{"compound": "W7Mo4Cr", "space_group": "P1", "method": "DFT (r2SCAN)", "V/N [Å³ per atom]": 15.6}
{"compound": "orthorhombic PdRh4V3", "space_group": "Pmma", "method": "DFT (r2SCAN)", "formation energy per atom [eV atom⁻¹]": -0.35}
{"compound": "rhombohedral GaAu2AgSc4", "space_group": "R-3m", "method": "DFT (r2SCAN)", "Sc 3d projected DOS at the Fermi level (states/eV per Sc atom)": 0.81, "Ag 4d projected DOS at the Fermi level (states/eV per Ag atom)": 0.054, "Au 5d projected DOS at the Fermi level (states/eV per Au atom)": 0.12, "Ga 4s projected DOS at the Fermi level (states/eV per Ga atom)": 0.022, "Ga 4p projected DOS at the Fermi level (states/eV per Ga atom)": 0.33}
{"compound": "triclinic ZrKCl14", "space_group": "P1", "method": "r2SCAN+rVV10", "V_zz at the K nucleus [×10²¹ V/m²]": 0.56, "EFG asymmetry (K)": 0.14, "K quadrupolar coupling magnitude [MHz]": 0.819, "highest-frequency K NQR line [MHz]": 0.411, "V_zz at the Zr nucleus [×10²¹ V/m²]": 3.44, "EFG asymmetry (Zr)": 0.56}